Computed values

Calculations on RbCuGaF6 (space group C2) (at 300 K) with r²SCAN yield an a-axis phonon thermal conductivity κ_ph of 1.5 W/(m·K), a lattice thermal conductivity along [010] of 1.6 W/(m·K) and a c-axis lattice thermal conductivity of 0.83 W/(m·K). Calculations on monoclinic Li3SbO4 (lithium orthoantimonate) (space group P2/c) (temperature: 300 K) with r²SCAN yield a phonon thermal conductivity (κ_ph) of 4.5 W/(m·K), an isotope-pure lattice thermal conductivity (LTC) of 4.5 W/(m·K), a κ_L at 100 nm grain size of 3.2 W/(m·K), a thermal diffusivity due to phonons of 1.4 mm²/s, a constant-volume heat capacity of 3.29 MJ/(m³ K) and a C_v-weighted anharmonic phonon linewidth as % of frequency of 4.0.